Computed values

Task: estimate the DFT (r2SCAN) result for Co5Cu3Al2 [Pm].
Answer: net magnetization 0.86 μB/atom

Q: What does DFT (PBEsol) give for the (11$\bar{2}$0) ZnCd$_{2}$S$_{2}$Te surface [P3m1, no. 156] (4.1 Å slab)?
A: The surface energy σ is 0.20 J/m².

Task: estimate the hybrid DFT (HSE06) result for WV$_{2}$Si$_{2}$ [P4/mbm, no. 127] (remark: doubtful: it includes the strain energy of another functional's geometry).
Answer: E$_{form}$ -0.46 eV atom⁻¹

Q: What does DFT (r2SCAN) give for a neutral vacant Ni site (Va$_{Ni}$) (site 2 of 2) in Ni$_{6}$RhFe [P$\bar{6}$m2, no. 187] (supercell size: 24 atoms)?
A: The density of states within about 0.4 eV of the Fermi energy is 0.900 states/eV per atom, the spin polarization near E$_{F}$ is -62.89 %, the total magnetization of the cell is 25.52 μ_B and the maximum site-projected spin moment is 3.275 μ_B.

Q: What does rev-vdW-DF2 give for AlGa$_{3}$P$_{2}$Sb$_{2}$ [Pmm2, no. 25]?
A: The E$_{form}$ is -0.23 eV atom⁻¹.

Q: What does DFT (PBEsol) give for the (11-20) surface of ScAuIn [P-6m2] (7.0 Å film)?
A: The work function Φ is 4.22 eV.

Q: What does r2SCAN+D3(BJ) give for a neutral Se-on-Ga antisite defect (Se$_{Ga}$) (site 4 of 4) in Ga$_{4}$Se$_{3}$S [C2/m, no. 12] (32-atom supercell, referenced to the pure elements)?
A: The defect formation enthalpy ΔH$_{f}$ is 2.76 eV.

Task: estimate the MACE-MPA-0 (machine-learned potential) result for Na$_{5}$SbO$_{5}$ [C2/m, no. 12].
Answer: E$_{form}$ -1.66 eV atom⁻¹

Task: estimate the PBEsol+SOC result for a neutral Ag interstitial (Ag$_{i}$) in AgCa$_{2}$LiCl$_{6}$ [R3, no. 146] (supercell size: 30 atoms) (remark: doubtful).
Answer: total magnetization of the cell 0.126 μ_B and maximum site-projected spin moment 0.031 μ_B

Task: estimate the hybrid DFT (HSE06) result for the (001) orthorhombic inverse perovskite Sr$_{3}$SiO surface (14.1 Å slab).
Answer: surface energy σ 0.60 J/m²

Q: What does hybrid DFT (HSE06) give for the (110) ScNaCs$_{2}$H$_{6}$ surface [Fm$\bar{3}$m, no. 225] (6.3 Å slab)?
A: The surface energy σ is 0.27 J/m².

Q: What does r2SCAN+rVV10 give for SnWS$_{4}$ [C2/m, no. 12]?
A: The density of states within about 0.4 eV of the Fermi energy is 0.325 states/eV per atom.

Task: estimate the DFT (r2SCAN) result for a neutral vacant Ni site (Va$_{Ni}$) (10-fold site) in Ni$_{9}$Ta$_{2}$Y [R$\bar{3}$m, no. 166] (supercell size: 36 atoms).
Answer: mean outward displacement of first-shell atoms from the defect site -0.053 Å and largest host-atom relaxation distance 0.366 Å

Q: What does DFT (r2SCAN) give for a neutral vacant Nb site (Va$_{Nb}$) (next to 4 As and 2 P) in Nb$_{5}$Ta$_{3}$As$_{3}$P$_{5}$ [Cm, no. 8] (supercell size: 32 atoms)?
A: The mean outward displacement of first-shell atoms from the defect site is -0.039 Å and the largest host-atom relaxation distance is 0.110 Å.

Q: What does vdW-DF2 give for Bi at the Ta position (Bi$_{Ta}$) (site 4 of 4) in a sheet of WTa$_{4}$Se$_{10}$ (on 1 of 8 sublattice sites)?
A: The density of states within about 0.4 eV of the Fermi energy is 0.465 states/eV per atom.

Task: estimate the HISS result for a sheet of platinum ditelluride (PtTe$_{2}$).
Answer: ionization potential (IP) 5.24 eV